DFT results

PBEsol predicts that Mn2PtPd [Pmmm] (+3.6% axial strain in the [100] direction) has a magnetic moment of 0.00 μB per atom. PBE predicts that TiCo2Al [P4/mmm] has a magnetic moment of 0.20 μB per atom. As measured, TiCo2Al (Fm-3m) has a saturation moment per atom of 0.177 μB (at 4.2 or 5 K).